DFT results

formula	space group	method	result
ZrAu2Zn2	Cmcm	DFT-r2SCAN	n(Zr 4d) per atom summed over filled states 3.5; occupied Zr 4d band centre relative to EF -2.59 eV; n(Au 5d) per atom summed over filled states 9.6; occupied Au 5d band centre relative to EF -5.22 eV; n(Zn 3d) per atom summed over filled states 10; occupied Zn 3d band centre relative to EF -7.64 eV
Pb3Bi2F12	P1	DFT-r2SCAN	n(Pb 6s) per atom summed over filled states 1.9; lead 6s band centre (filled states only, valence band top at zero) -4.30 eV; n(Pb 6p) per atom summed over filled states 0.7; lead 6p band centre (filled states only, valence band top at zero) -3.12 eV; n(Bi 6s) per atom summed over filled states 1.8; bismuth 6s band centre (filled states only, valence band top at zero) -7.41 eV
CsIClF	R3m	r²SCAN+rVV10	n(F 2p) per atom summed over filled states 5.6; fluorine 2p band centre (filled states only, valence band top at zero) -3.46 eV
K3NaRe2O9	P6_3/mmc	DFT-r2SCAN	n(K 3p) per atom summed over filled states 6.0; potassium 3p band centre (filled states only, valence band top at zero) -12.12 eV; n(Re 5d) per atom summed over filled states 3.8; rhenium 5d band centre (filled states only, valence band top at zero) -5.44 eV; n(O 2p) per atom summed over filled states 4.8; oxygen 2p band centre (filled states only, valence band top at zero) -2.87 eV
BaFeGa3	Pm-3m	DFT-r2SCAN	n(Ga 4p) per atom summed over filled states 2.2; occupied Ga 4p band centre relative to EF -2.81 eV
LiInGaCl5	C2/c	r²SCAN+rVV10	n(In 5s) per atom summed over filled states 1.9; indium 5s band centre (filled states only, valence band top at zero) -1.67 eV; n(In 5p) per atom summed over filled states 0.7; n(Ga 4s) per atom summed over filled states 0.9; gallium 4s band centre (filled states only, valence band top at zero) -9.15 eV; n(Ga 4p) per atom summed over filled states 1.5
RhIr2Te6	C2/m	DFT-r2SCAN	n(Te 5p) per atom summed over filled states 4.0; occupied Te 5p band centre relative to EF -4.03 eV
Y2PbAt2	R-3m	r²SCAN+rVV10	n(Y 4d) per atom summed over filled states 1.9; yttrium 4d band centre (filled states only, valence band top at zero) -2.41 eV; n(Pb 6s) per atom summed over filled states 1.5; lead 6s band centre (filled states only, valence band top at zero) -8.47 eV; n(Pb 6p) per atom summed over filled states 3.3; lead 6p band centre (filled states only, valence band top at zero) -1.39 eV
LaScCu2Ge2	P-3m1	DFT-r2SCAN	n(La 5d) per atom summed over filled states 2.1; occupied La 5d band centre relative to EF -2.38 eV; n(La 4f) per atom summed over filled states 0.2; occupied La 4f band centre relative to EF -1.73 eV; n(Sc 3d) per atom summed over filled states 1.9; occupied Sc 3d band centre relative to EF -2.49 eV
MgAg4Au2	P1	DFT-r2SCAN	n(Ag 4d) per atom summed over filled states 9.9; occupied Ag 4d band centre relative to EF -4.89 eV; n(Au 5d) per atom summed over filled states 9.8; occupied Au 5d band centre relative to EF -4.52 eV
Y5InGa2	I4/mcm	DFT-r2SCAN	n(Y 4d) per atom summed over filled states 1.9; occupied Y 4d band centre relative to EF -1.54 eV; n(In 5s) per atom summed over filled states 1.2; occupied In 5s band centre relative to EF -5.71 eV; n(In 5p) per atom summed over filled states 2.8; occupied In 5p band centre relative to EF -1.48 eV
NiPdSi	P-62m	DFT-r2SCAN	n(Ni 3d) per atom summed over filled states 8.9; occupied Ni 3d band centre relative to EF -2.13 eV; n(Pd 4d) per atom summed over filled states 9.3; occupied Pd 4d band centre relative to EF -3.88 eV; n(Si 3p) per atom summed over filled states 2.9; occupied Si 3p band centre relative to EF -4.52 eV
CsInO2	Pna2_1	DFT-r2SCAN	n(O 2p) per atom summed over filled states 5.1; oxygen 2p band centre (filled states only, valence band top at zero) -1.00 eV
Ca2Ga2Sn	Cmmm	DFT-r2SCAN	n(Ga 4s) per atom summed over filled states 1.3; occupied Ga 4s band centre relative to EF -6.39 eV; n(Ga 4p) per atom summed over filled states 2.5; occupied Ga 4p band centre relative to EF -2.64 eV; n(Sn 5s) per atom summed over filled states 1.6; occupied Sn 5s band centre relative to EF -7.10 eV
BaLaZn4	Imm2	DFT-r2SCAN	n(Zn 3d) per atom summed over filled states 10; occupied Zn 3d band centre relative to EF -7.23 eV
Tl2SnCl2F2	I4/mmm	r²SCAN+rVV10	n(Tl 6s) per atom summed over filled states 1.9; thallium 6s band centre (filled states only, valence band top at zero) -5.03 eV; n(Tl 6p) per atom summed over filled states 0.6; thallium 6p band centre (filled states only, valence band top at zero) -4.41 eV; n(Sn 5s) per atom summed over filled states 1.8; tin 5s band centre (filled states only, valence band top at zero) -4.80 eV